low quartz (SiO$_2$), ($\mathrm{Ge_{Si}}$ + $\mathrm{Ge_{Si}}$) complex, charge -1, spin 1/2, about C1 symmetry, nucleus: Ge with 4 O at 1.79 to 1.92 Å, part of the defect and with the most spin by DD-PBE0 on HSE06 geometries (remark: this charge is never the stable one) → spin-up minus spin-down electron count in the atom's Voronoi cell 0.424 electrons
monoclinic HfO$_2$, $\mathrm{Sc_{Hf}}$ defect, charge 0, spin 1/2, about C1 symmetry, nucleus: Hf with 7 O at 2.03 to 2.21 Å, 2.14 Å from the atom with the most spin by PBEsol on HSE06 geometries (remark: a lower, rearranged state exists) → spin-up minus spin-down electron count in the atom's Voronoi cell -0.010 electrons
diamond cubic Si (space group Fd$\bar{3}$m), ($\mathrm{Si_{i}}$ + $\mathrm{Ge_{Si}}$) complex, charge -1, spin 1/2, about Cs symmetry, nucleus: Si with 4 Si at 2.34 to 2.36 Å, 5.05 Å from the atom with the most spin, mean of 2 alike by r2SCAN on HSE06 geometries (remark: probably depends on the cell's size; sensitive to the k-mesh) → spin-up minus spin-down electron count in the atom's Voronoi cell 0.010 electrons
beta-Si$_3$N$_4$, ($\mathrm{C_{Si}}$ + $\mathrm{C_{Si}}$) complex, charge -1, spin 1/2, about C1 symmetry, nucleus: Si with 4 N at 1.72 to 1.76 Å, 2.77 Å from the atom with the most spin by HSE06 hybrid DFT (remark: this charge is never the stable one) → spin-up minus spin-down electron count in the atom's Voronoi cell 0.018 electrons, net s-electron spin within the atom's projector augmented-wave sphere 0.006 electrons, p contribution to the site's PAW-sphere spin magnetisation 0.008 electrons, integrated d spin density inside the atomic PAW sphere 0.003 electrons
bixbyite In$_2$O$_3$, $\mathrm{Y_{In}}$ defect, charge +1, spin 1/2, on the In site with 6 O at a mean 2.19 Å, about C2 symmetry, nucleus: Y with 6 O at 2.19 to 2.30 Å, part of the defect, 3.69 Å from the atom with the most spin by PBEsol on HSE06 geometries → spin-up minus spin-down electron count in the atom's Voronoi cell 0.000 electrons
zinc-blende InP (space group F$\bar{4}$3m), ($\mathrm{V_{P}}$ + $\mathrm{V_{In}}$) complex, charge +1, spin 1/2, about Cs symmetry, nucleus: P with 3 In at 2.55 to 2.56 Å, with the most spin by r2SCAN on HSE06 geometries → spin-up minus spin-down electron count in the atom's Voronoi cell 0.689 electrons
4H-SiC (space group P63mc), vacancy of Si next to interstitial F, 4H polytype, charge 0, spin 3/2, on the hexagonal site of Si, about Cs symmetry, nucleus: C with 4 Si at 1.87 to 1.89 Å, 2.87 Å from the atom with the most spin, mean of 3 alike by r2SCAN on HSE06 geometries (remark: a state with opposed spins is lower; not HSE06's ground state) → spin-up minus spin-down electron count in the atom's Voronoi cell 0.037 electrons
α-Al$_2$O$_3$ (space group R$\bar{3}$c), $\mathrm{La_{Al}}$ defect, charge +2, spin 1, about C1 symmetry, nucleus: Al with 6 O at 1.84 to 1.98 Å, 1.88 Å from the atom with the most spin by r2SCAN on HSE06 geometries → spin-up minus spin-down electron count in the atom's Voronoi cell -0.005 electrons
zinc-blende GaAs (space group F-43m), F on As's site, charge +1, spin 1/2, about Cs symmetry, nucleus: Ga with 4 As at 2.45 to 2.46 Å, 4.04 Å from the atom with the most spin, mean of 2 alike by DD-PBE0 on HSE06 geometries (remark: this charge is never the stable one) → spin-up minus spin-down electron count in the atom's Voronoi cell 0.022 electrons
InGaZnO$_4$ (space group P2/m), $\mathrm{Au_{Ga}}$ defect, Ga and Zn ordered in rows, charge +1, spin 1/2, about Cs symmetry, nucleus: Zn with 4 O at 1.95 to 2.00 Å, 2.0 Å from the atom with the most spin, mean of 2 alike by DD-PBE0 on HSE06 geometries → spin-up minus spin-down electron count in the atom's Voronoi cell 0.010 electrons
sinoite (Si$_2$N$_2$O), $\mathrm{N_{O}}$ defect, charge 0, spin 1/2, about Cs symmetry, nucleus: Si with 1 O at 1.62 Å and 3 N at 1.72 to 1.73 Å, 3.87 Å from the atom with the most spin, mean of 2 alike by r2SCAN on HSE06 geometries → spin-up minus spin-down electron count in the atom's Voronoi cell 0.000 electrons
tetragonal SrTiO$_3$ (space group I4/mcm), $\mathrm{Cu_{Ti}}$ defect, charge -1, spin 1, about C1 symmetry, nucleus: Ti with 6 O at 1.87 to 2.04 Å, 3.85 Å from the atom with the most spin, mean of 3 alike by DD-PBE0 on HSE06 geometries (remark: some of the distortion may be the host's own) → spin-up minus spin-down electron count in the atom's Voronoi cell 0.014 electrons
zinc-blende GaP (space group F$\bar{4}$3m), $\mathrm{O_{P}}$ defect, charge 0, spin 1/2, about C3v symmetry, nucleus: Ga with 4 P at 2.36 Å, 3.87 Å from the atom with the most spin, mean of 3 alike by DD-PBE0 on HSE06 geometries → spin-up minus spin-down electron count in the atom's Voronoi cell 0.022 electrons
wurtzite ZnO (space group P63mc), Si on Zn's site next to a vacancy of Zn, charge +1, spin 1/2, about C1 symmetry, nucleus: Zn with 4 O at 1.97 to 1.98 Å, 3.56 Å from the atom with the most spin by HSE06 hybrid DFT → spin-up minus spin-down electron count in the atom's Voronoi cell -0.001 electrons, integrated d spin density inside the atomic PAW sphere 0.001 electrons
HfSiO$_4$ (space group I4$_1$/amd), $\mathrm{Al_{Si}}$ defect, charge 0, spin 1/2, about Cs symmetry, nucleus: Si with 4 O at 1.62 to 1.64 Å, 3.95 Å from the atom with the most spin by PBEsol on HSE06 geometries (remark: a lower, rearranged state exists) → spin-up minus spin-down electron count in the atom's Voronoi cell 0.000 electrons
MgO (space group Fm-3m), interstitial H next to interstitial H, charge -1, spin 1/2, about D2h symmetry, nucleus: Mg with 2 H at 1.76 Å and 4 O at 2.03 to 2.14 Å, 1.76 Å from the atom with the most spin, mean of 2 alike by r2SCAN on HSE06 geometries (remark: this charge is never the stable one) → spin-up minus spin-down electron count in the atom's Voronoi cell 0.005 electrons